DFT results

An O atom (bonded to 1 In and 2 Zn; 2.58 Å from the defect) at an O vacancy (charge 0; the missing O was bonded to 1 In, 1 Ga and 2 Zn; nearest metals Ga at 1.7 Å, Zn at 1.7 Å, In at 2.6 Å, Zn at 2.8 Å and Ga at 3.7 Å) in amorphous InGaZnO4 generated with a cooling rate of 3 K/ps was studied in HSE06 on r²SCAN geometries (remark: such values missed their lab check; a learned potential made the glass), where its ¹⁷O quadrupolar coupling constant C_Q equals 5.21 MHz.